Calculated properties

Calculations on a film of tetragonal ZrO₂(100) on BeSe(110) with r²SCAN+rVV10 yield a work of separation of 1.74 J/m², a shortest distance across of 1.59 Å and an interface dipole of -2.56 eV.
With r²SCAN+rVV10 with HSE06 band edges, we obtain for WS2 on HfNCl an electron barrier from the lower sheet into the upper of 0.293 eV.
Calculations on a film of Y₂Si₂O₇(110) on CaF₂(111) with r²SCAN+rVV10 yield a work of separation of 1.15 J/m², a shortest distance across of 2.21 Å and an interface dipole of 0.362 eV.
Calculations on Ge(111) covered by CeO₂(111) with r²SCAN+rVV10 with HSE06 band edges yield a valence offset (film less substrate) of -2.06 eV and a conduction offset (film less substrate) of 0.750 eV.